DFT results

At the HSE06 on r2SCAN geometries level, an O atom (bonded to 1 In and 2 Ga; 3.91 Å from the defect) at interstitial H (charge +1; as a hydroxyl; nearest metals Ga at 2.5 Å, In at 2.7 Å, Zn at 3.0 Å, In at 3.2 Å and Ga at 3.6 Å) in amorphous InGaZnO4 (cooled at 270 K/ps) (remark: such values missed their lab check; a learned potential made the glass) shows a ¹⁷O quadrupole coupling C_Q (eQV_zz/h) of 5.16 MHz. According to r²SCAN, an O atom (bonded to 1 In, 1 Ga and 2 Zn; to 1 In, 1 Ga and 1 Zn without the defect; 3.39 Å from the defect) at interstitial H (charge -1; as a hydroxyl; nearest metals Ga at 2.3 Å, Zn at 2.5 Å, In at 2.7 Å, In at 2.8 Å and Zn at 2.8 Å) in amorphous In-Ga-Zn-O (In:Ga:Zn = 2:1:1) (remark: such values missed their lab check; a learned potential made the glass; it may ionize in a larger cell; metals trap two of the electrons, and in HSE06 such forms are almost never as stable as charge +1; includes a lasting rearrangement of the glass) has a ¹⁷O quadrupole coupling C_Q (eQV_zz/h) of 3.28 MHz and an EFG tensor asymmetry of 0.34. According to LAK on r2SCAN geometries, an O atom (bonded to 1 In and 2 Ga; 1.68 Å from the defect) at an O vacancy (charge +2; the missing O was bonded to 1 In and 3 Ga; nearest metals In at 2.0 Å, Ga at 2.2 Å, Ga at 2.4 Å, Ga at 2.8 Å and Ga at 3.3 Å) in amorphous In-Ga oxide (In:Ga = 1:5) (remark: such values missed their lab check; a learned potential made the glass; includes a lasting rearrangement of the glass) has a ¹⁷O quadrupole coupling C_Q (eQV_zz/h) of 5.83 MHz. According to r²SCAN, an O atom (bonded to 3 In; to 4 In without the defect; 2.78 Å from the defect) at an O vacancy holding two H (charge +2; as one H on metal and a hydroxyl; the missing O was bonded to 4 In; nearest metals In at 1.9 Å, In at 2.2 Å, In at 2.3 Å, In at 2.5 Å and In at 3.7 Å) in In<sub>2</sub>O<sub>3</sub> with an amorphous structure (remark: such values missed their lab check; a learned potential made the glass; the sign means little, as η is near 1) has a ¹⁷O quadrupole coupling C_Q (eQV_zz/h) of -3.79 MHz and an EFG tensor asymmetry of 0.93. According to LAK on r2SCAN geometries, an O atom (neighbours Ga at 1.91 Å (which has 4 O), In at 2.10 Å (6 O), In at 2.11 Å (5 O); 2.44 Å from the defect) at an O vacancy holding one H (charge -1; as H on metal; the missing O was bonded to 2 In and 2 Ga; nearest metals Ga at 2.0 Å, In at 2.1 Å, In at 2.2 Å, Ga at 2.2 Å and In at 3.5 Å) in amorphous In-Ga-Zn-O (In:Ga:Zn = 3:2:1) (remark: such values missed their lab check; a learned potential made the glass; metals trap two of the electrons, and in HSE06 such forms are almost never as stable as charge +1) has a ¹⁷O quadrupole coupling C_Q (eQV_zz/h) of 2.32 MHz and an EFG tensor asymmetry of 0.88. At the LAK on r2SCAN geometries level, an O atom (bonded to 1 In and 3 Zn; 2.95 Å from the defect) at an O vacancy holding one H (charge +1; as H on metal; the missing O was bonded to 1 In and 3 Zn; nearest metals In at 1.9 Å, Zn at 2.0 Å, Zn at 2.0 Å, Zn at 2.3 Å and Zn at 3.4 Å) in amorphous indium zinc oxide with an atomic In:Zn ratio of 1:3 (remark: such values missed their lab check; a learned potential made the glass; includes a lasting rearrangement of the glass) shows a ¹⁷O quadrupole coupling C_Q (eQV_zz/h) of 2.62 MHz. According to HSE06 on r2SCAN geometries, an O atom (bonded to 3 In; to 3 In and 1 Ga without the defect; 2.86 Å from the defect) at an O vacancy (charge +2; the missing O was bonded to 2 In and 2 Zn; nearest metals In at 2.4 Å, Zn at 2.7 Å, In at 2.8 Å, Zn at 3.2 Å and In at 3.6 Å) in amorphous In-Ga-Zn-O (In:Ga:Zn = 2:1:2) (remark: such values missed their lab check; a learned potential made the glass; includes a lasting rearrangement of the glass) has a ¹⁷O quadrupole coupling C_Q (eQV_zz/h) of 4.60 MHz. At the r²SCAN level, an O atom (neighbours Ga at 1.87 Å (which has 4 O), In at 2.13 Å (4 O), In at 2.28 Å (6 O), In at 2.40 Å (6 O); H at 2.15 Å; 2.15 Å from the defect) at an O vacancy holding one H (charge -1; as H on metal; the missing O was bonded to 2 In and 2 Ga; nearest metals In at 1.5 Å, Zn at 1.7 Å, In at 2.3 Å, Ga at 2.8 Å and Ga at 3.7 Å) in amorphous In-Ga-Zn oxide (In:Ga:Zn = 4:2:3) (remark: such values missed their lab check; a learned potential made the glass; metals trap two of the electrons, and in HSE06 such forms are almost never as stable as charge +1) shows a ¹⁷O quadrupole coupling C_Q (eQV_zz/h) of 3.40 MHz and an EFG tensor asymmetry of 0.88. According to LAK on r2SCAN geometries, an O atom (bonded to 1 Ga and 3 Zn; 2.81 Å from the defect) at an O vacancy holding one H (charge +1; as H on metal; the missing O was bonded to 1 Ga and 3 Zn; nearest metals Zn at 1.5 Å, Zn at 2.1 Å, Zn at 2.1 Å, Ga at 2.4 Å and Zn at 3.4 Å) in amorphous gallium zinc oxide with an atomic Ga:Zn ratio of 1:5 (remark: such values missed their lab check; a learned potential made the glass) has a ¹⁷O quadrupole coupling C_Q (eQV_zz/h) of -3.37 MHz. At the r²SCAN level, an O atom (bonded to 1 Ga and 3 Zn; 2.85 Å from the defect) at an O vacancy (charge 0; the missing O was bonded to 1 In, 2 Ga and 1 Zn; nearest metals Ga at 1.7 Å, Ga at 1.7 Å, Zn at 1.8 Å, In at 2.7 Å and Ga at 3.2 Å) in amorphous In-Ga-Zn-O (In:Ga:Zn = 1:3:6) (remark: such values missed their lab check; a learned potential made the glass) shows a ¹⁷O quadrupole coupling C_Q (eQV_zz/h) of -2.84 MHz and an EFG tensor asymmetry of 0.71. At the HSE06 on r2SCAN geometries level, an O atom (bonded to 2 In and 2 Zn at 2.00 to 2.19 Å) in amorphous In-Ga-Zn-O (In:Ga:Zn = 5:1:6) (no defects, quench #2) (remark: such values missed their lab check; a learned potential made the glass; the sign means little, as η is near 1) shows a ¹⁷O quadrupole coupling C_Q (eQV_zz/h) of 3.36 MHz. According to LAK on r2SCAN geometries, an O atom (bonded to 1 In and 2 Ga; 2.78 Å from the defect) at an O vacancy holding two H (charge 0; as two H on metals; the missing O was bonded to 1 In and 2 Ga; nearest metals Ga at 2.1 Å, Ga at 2.4 Å, In at 2.5 Å, Ga at 2.9 Å and Ga at 3.3 Å) in amorphous In-Ga-Zn oxide (In:Ga:Zn = 1:4:1) (remark: such values missed their lab check; a learned potential made the glass) has a ¹⁷O quadrupole coupling C_Q (eQV_zz/h) of 5.03 MHz. At the LAK on r2SCAN geometries level, an O atom (of a hydroxyl; neighbours Zn at 1.95 Å (which has 4 O), Zn at 2.04 Å (2 O), Zn at 2.08 Å (5 O); H at 0.995 Å; 0.99 Å from the defect) at interstitial H (charge -1; as a hydroxyl; nearest metals Zn at 2.4 Å, Zn at 2.5 Å, Zn at 2.6 Å, Zn at 2.8 Å and Ga at 2.8 Å) in amorphous gallium zinc oxide with an atomic Ga:Zn ratio of 2:1 (remark: such values missed their lab check; a learned potential made the glass; metals trap two of the electrons, and in HSE06 such forms are almost never as stable as charge +1; includes a lasting rearrangement of the glass) shows a ¹⁷O quadrupole coupling C_Q (eQV_zz/h) of -4.48 MHz and an EFG tensor asymmetry of 0.14. According to r²SCAN, an O atom (bonded to 1 In, 1 Ga and 2 Zn; 3.17 Å from the defect) at an O vacancy (charge +2; the missing O was bonded to 2 In and 2 Zn; nearest metals In at 2.0 Å, Zn at 2.3 Å, Zn at 2.3 Å, In at 3.0 Å and Zn at 3.4 Å) in amorphous In-Ga-Zn-O (In:Ga:Zn = 3:1:1) (remark: such values missed their lab check; a learned potential made the glass; includes a lasting rearrangement of the glass) has a ¹⁷O quadrupole coupling C_Q (eQV_zz/h) of 1.14 MHz and an EFG tensor asymmetry of 0.59. At the r²SCAN level, an O atom (bonded to 1 In and 2 Ga; 3.67 Å from the defect) at interstitial H (charge -1; as a hydroxyl; nearest metals Ga at 2.4 Å, In at 2.6 Å, Ga at 2.6 Å, In at 3.0 Å and Zn at 3.1 Å) in amorphous In-Ga-Zn-O (In:Ga:Zn = 2:3:1) (remark: such values missed their lab check; a learned potential made the glass; metals trap two of the electrons, and in HSE06 such forms are almost never as stable as charge +1) shows a ¹⁷O quadrupole coupling C_Q (eQV_zz/h) of 5.49 MHz and an EFG tensor asymmetry of 0.28. At the LAK on r2SCAN geometries level, an O atom (bonded to 3 In and 1 Zn; 2.78 Å from the defect) at an O vacancy holding one H (charge +1; as H on metal; the missing O was bonded to 3 In and 1 Zn; nearest metals In at 2.0 Å, Zn at 2.5 Å, In at 2.6 Å, In at 2.8 Å and In at 3.0 Å) in amorphous indium zinc oxide with an atomic In:Zn ratio of 5:1 (remark: such values missed their lab check; a learned potential made the glass) shows a ¹⁷O quadrupole coupling C_Q (eQV_zz/h) of 3.81 MHz. At the r²SCAN level, an O atom (bonded to 2 In and 1 Ga; to 3 In and 1 Ga without the defect; 2.05 Å from the defect) at an O vacancy (charge 0; the missing O was bonded to 4 In; nearest metals In at 1.9 Å, In at 2.1 Å, In at 2.3 Å, In at 3.0 Å and Ga at 3.2 Å) in amorphous In-Ga oxide (In:Ga = 3:1) (remark: such values missed their lab check; a learned potential made the glass; it may ionize in a larger cell) shows a ¹⁷O quadrupole coupling C_Q (eQV_zz/h) of 3.26 MHz and an EFG tensor asymmetry of 0.37. According to LAK on r2SCAN geometries, an O atom (bonded to 3 In at 2.01 to 2.37 Å) in amorphous indium zinc oxide with an atomic In:Zn ratio of 2:1 (no defects, quench #1) (remark: such values missed their lab check; a learned potential made the glass) has a ¹⁷O quadrupole coupling C_Q (eQV_zz/h) of 4.50 MHz. At the LAK on r2SCAN geometries level, an O atom (bonded to 4 In; 3.32 Å from the defect) at interstitial H (charge -1; as a hydroxyl; nearest metals Zn at 2.4 Å, In at 2.5 Å, In at 2.6 Å, In at 2.9 Å and In at 3.1 Å) in amorphous In-Ga-Zn-O (In:Ga:Zn = 5:1:3) (remark: such values missed their lab check; a learned potential made the glass; it may ionize in a larger cell; metals trap two of the electrons, and in HSE06 such forms are almost never as stable as charge +1; includes a lasting rearrangement of the glass) shows a ¹⁷O quadrupole coupling C_Q (eQV_zz/h) of -2.47 MHz. At the HSE06 on r2SCAN geometries level, an O atom (bonded to 2 In, 1 Ga and 1 Zn at 1.92 to 2.37 Å) in amorphous In-Ga-Zn-O (In:Ga:Zn = 2:2:1) (no defects, quench #7) (remark: such values missed their lab check; a learned potential made the glass) shows a ¹⁷O quadrupole coupling C_Q (eQV_zz/h) of 3.71 MHz. According to HSE06 on r2SCAN geometries, an O atom (bonded to 2 In and 2 Ga at 1.87 to 2.50 Å) in amorphous In-Ga-Zn-O (In:Ga:Zn = 1:1:2) (no defects, quench #1) (remark: such values missed their lab check; a learned potential made the glass) has a ¹⁷O quadrupole coupling C_Q (eQV_zz/h) of 4.40 MHz. According to HSE06 on r2SCAN geometries, an O atom (bonded to 2 In and 2 Zn at 2.02 to 2.20 Å) in amorphous In-Ga-Zn-O (In:Ga:Zn = 10:1:1) (no defects, quench #3) (remark: such values missed their lab check; a learned potential made the glass; the sign means little, as η is near 1) has a ¹⁷O quadrupole coupling C_Q (eQV_zz/h) of 2.49 MHz. At the HSE06 on r2SCAN geometries level, an O atom (bonded to 1 In and 2 Zn; to 1 In and 3 Zn without the defect; 1.72 Å from the defect) at interstitial H (charge -1; as a hydroxyl; nearest metals Zn at 2.4 Å, Zn at 2.4 Å, Zn at 2.5 Å, In at 2.8 Å and In at 2.9 Å) in amorphous In-Ga-Zn-O (In:Ga:Zn = 3:1:2) (remark: such values missed their lab check; a learned potential made the glass; metals trap two of the electrons, and in HSE06 such forms are almost never as stable as charge +1) shows a ¹⁷O quadrupole coupling C_Q (eQV_zz/h) of 3.67 MHz. At the HSE06 on r2SCAN geometries level, an O atom (bonded to 3 Ga at 1.86 to 1.96 Å) (the higher in coupling of 2 such) in Ga<sub>2</sub>O<sub>3</sub> with an amorphous structure (no defects, quench #3) (remark: such values missed their lab check; a learned potential made the glass) shows a ¹⁷O quadrupole coupling C_Q (eQV_zz/h) of 5.78 MHz. According to LAK on r2SCAN geometries, an O atom (bonded to 1 In, 1 Ga and 2 Zn; 3.58 Å from the defect) at an O vacancy (charge 0; the missing O was bonded to 3 In and 1 Zn; nearest metals In at 1.9 Å, In at 2.0 Å, In at 2.4 Å, Zn at 2.7 Å and Ga at 3.6 Å) in amorphous In-Ga-Zn-O (In:Ga:Zn = 4:1:1) (remark: such values missed their lab check; a learned potential made the glass; it may ionize in a larger cell) has a ¹⁷O quadrupole coupling C_Q (eQV_zz/h) of -2.89 MHz. At the r2SCAN with semicore states level, an O atom (bonded to 1 Ga and 2 Zn at 1.76 to 1.97 Å) in amorphous gallium zinc oxide with an atomic Ga:Zn ratio of 1:1 (no defects, quench #2) (remark: such values missed their lab check; a learned potential made the glass) shows a ¹⁷O quadrupole coupling C_Q (eQV_zz/h) of 4.35 MHz. At the r²SCAN level, an O atom (bonded to 4 Zn; 3.42 Å from the defect) at interstitial H (charge +1; as a hydroxyl; nearest metals Zn at 2.5 Å, Zn at 2.5 Å, Zn at 2.7 Å, Zn at 2.9 Å and Zn at 3.2 Å) in amorphous gallium zinc oxide with an atomic Ga:Zn ratio of 1:2 (remark: such values missed their lab check; a learned potential made the glass; includes a lasting rearrangement of the glass) shows a ¹⁷O quadrupole coupling C_Q (eQV_zz/h) of 5.01 MHz and an EFG tensor asymmetry of 0.27.